{"compound": "Pm-3m SrTiO3(110) on R-3 CaSnO3(10-14)", "method": "r²SCAN+rVV10", "work of separation per unit area [J/m^2]": 1.92, "shortest interatomic distance across the interface [angstrom]": 2.03, "potential step due to the interface dipole [eV]": -0.389}
{"compound": "Ir(001)/Y₂Si₂O₇(110) (thortveitite structure) interface", "method": "r²SCAN+rVV10 with HSE06 band edges", "n-type SBH [eV]": 2.93}
{"compound": "Na(100) deposited on NaCl(100)", "method": "r²SCAN+rVV10", "remark": "this method failed a lab check: work of separation", "work of separation per unit area [J/m^2]": 0.132}
{"compound": "Sb(0001) deposited on SrCl₂(111)", "method": "r²SCAN+rVV10", "remark": "this method failed a lab check: work of separation", "work of separation per unit area [J/m^2]": 0.171}
{"compound": "HfTi₃O", "space_group": "Pm-3m", "method": "DFT-PBEsol", "shear modulus G [GPa]": 80, "Young's modulus E [GPa]": 205}
{"compound": "Tl₇Ca₂Cd₁₂Te₉F₁₇", "space_group": "P-4m2", "method": "r²SCAN+rVV10", "E_form [eV/atom]": -1.76}
{"compound": "InP(110) deposited on orthorhombic SrZrO₃(001)", "method": "r²SCAN+rVV10", "work of separation per unit area [J/m^2]": 1.24, "shortest interatomic distance across the interface [angstrom]": 2.14, "potential step due to the interface dipole [eV]": 1.48}
{"compound": "TiO₂(101) [P4₂/mnm] deposited on InPO₄(010)", "method": "r²SCAN+rVV10", "work of separation per unit area [J/m^2]": 0.973, "shortest interatomic distance across the interface [angstrom]": 1.65, "potential step due to the interface dipole [eV]": -1.29}
{"compound": "NaSi2N3", "space_group": "P31", "method": "HSEsol", "magnetization M [μB per atom]": 0.00}
{"compound": "Pm-3m KZnF3(110) on Amm2 BaTiO3(010), fit 2", "method": "r²SCAN+rVV10 with HSE06 band edges", "VBO (KZnF₃ − BaTiO₃) [eV]": -1.67, "CBO (KZnF₃ − BaTiO₃) [eV]": 1.20}
{"compound": "Zr6CuSn2", "space_group": "I4/mcm", "method": "r²SCAN+rVV10", "density [g/cm3]": 7.26, "energy relative to competing phases [meV per atom]": 67, "energy of cohesion [eV/atom]": 5.59, "D(EF) [per eV per atom]": 0.95}
{"compound": "Hg4InGa7O16", "space_group": "C2/m", "method": "hybrid DFT (HSE06)", "HSE06 Fermi surface complexity factor for electrons": 1, "HSE06 electron effective mass along the lightest direction [m_e]": 0.19, "me* (HSE06, heaviest direction) [m_e]": 0.22, "min[E_CB2(k) − E_CB1(k)] for k near the CBM (HSE06) [eV]": 2.33, "assured n-type complexity factor calculated with the HSE06 hybrid functional": 1, "assured DOS mass md* for electrons from HSE06 [m_e]": 0.21}
{"compound": "Fm-3m Mg2Si(111) on R3m KBrO3(11-20)", "method": "r²SCAN+rVV10 with HSE06 band edges", "VBO (Mg₂Si − KBrO₃) [eV]": 3.48, "CBO (Mg₂Si − KBrO₃) [eV]": -0.763}
{"compound": "HoTl(111) deposited on InF₃(0001)", "method": "r²SCAN+rVV10", "shortest interatomic distance across the interface [angstrom]": 2.12, "potential step due to the interface dipole [eV]": -1.98}
{"compound": "LaPt₃", "space_group": "Pm-3m", "method": "DFT (r2SCAN)", "bulk modulus B [GPa]": 156}
{"compound": "CaF₂(111) deposited on CaCO₃(0001)", "method": "r²SCAN+rVV10", "work of separation per unit area [J/m^2]": 0.721, "shortest interatomic distance across the interface [angstrom]": 2.23, "potential step due to the interface dipole [eV]": -0.0621}
{"compound": "Li₂O(111) on a RbO(013) substrate", "method": "r²SCAN+rVV10 with HSE06 band edges", "VBO (Li₂O − RbO) [eV]": -2.81, "CBO (Li₂O − RbO) [eV]": 0.354}
{"compound": "In3Zr4SnTe4", "space_group": "P-42m", "method": "r²SCAN, harmonic", "min ω_opt(Γ) (r2SCAN, < 0 if imaginary) [cm^-1]": 57, "max. phonon frequency at q = 0 (r2SCAN, without NAC) [cm^-1]": 207, "minimum r2SCAN phonon frequency at cell-doubling zone-boundary points (negative if imaginary) [cm^-1]": 43, "r2SCAN most negative phonon frequency (0 if no imaginary modes) [cm^-1]": 0, "ω_max (r2SCAN) [cm^-1]": 207, "⟨ωph⟩ (r2SCAN) [cm^-1]": 129}
{"compound": "Ge0.875Sn0.125/Si on Si0.25Ge0.75(110)", "method": "HSE06 + spin-orbit coupling", "CBO (Si − Ge₀.₈₇₅Sn₀.₁₂₅) [eV]": -0.191, "VBO (Ge₀.₈₇₅Sn₀.₁₂₅ − Si) [eV]": 0.958, "computed band gap of Ge₀.₈₇₅Sn₀.₁₂₅ [eV]": 0.142, "computed band gap of Si [eV]": 0.909}
{"compound": "Ta₃N₅(001) on a MoO₃(100) substrate", "method": "r²SCAN+rVV10 with HSE06 band edges", "VBO (Ta₃N₅ − MoO₃) [eV]": 2.57, "CBO (Ta₃N₅ − MoO₃) [eV]": 1.61}
{"compound": "SrS(100) on a BaZrO₃(100) substrate", "method": "r²SCAN+rVV10 with HSE06 band edges", "VBO (SrS − BaZrO₃) [eV]": 1.85, "CBO (SrS − BaZrO₃) [eV]": 0.588}
{"compound": "Fm-3m RbF(100) on P63/mmc InGaO3(0001)", "method": "r²SCAN+rVV10 with HSE06 band edges", "VBO (RbF − InGaO₃) [eV]": -0.547, "CBO (RbF − InGaO₃) [eV]": 3.90}
{"compound": "Pt(100) deposited on UO₃(100)", "method": "r²SCAN+rVV10", "remark": "this method failed a lab check: work of separation", "work of separation per unit area [J/m^2]": 1.28}
{"compound": "cubic ZnS(111)B on a trigonal La₂O₃(0001) substrate, coincidence cell 2", "method": "r²SCAN+rVV10 with HSE06 band edges", "VBO (ZnS − La₂O₃) [eV]": 0.369, "CBO (ZnS − La₂O₃) [eV]": -1.50}